First-principles data

DFT-r2SCAN gives trigonal Ba2Na3N (#164) a G of 4 GPa and an E of 12 GPa.